First-principles data

formula, space group, system, method, remark, result
RhAuCuZn, F-43m, "(110) surface, 6.4 Å film", DFT-r2SCAN, -, average DOS within approximately ±0.2 eV of the Fermi level 0.445 states/eV per atom
Ni4Si, I4/m, "(110) slab, 11.5-Å-thick slab", r2SCAN+rVV10, "doubtful: the average over energy may be far from the value at the Fermi level itself, and can even change the other way", average DOS within approximately ±0.2 eV of the Fermi level 1.301 states/eV per atom
TiNi4, I4/m, "(110) slab, 11.9-Å-thick slab", r2SCAN+rVV10, -, average DOS within approximately ±0.2 eV of the Fermi level 1.131 states/eV per atom
Co3PdNi2, P-6m2, "(11-20) slab, 5.1-Å-thick slab", DFT-PBEsol, -, average DOS within approximately ±0.2 eV of the Fermi level 1.368 states/eV per atom; largest local magnetic moment (spin contribution) 1.986 μ_B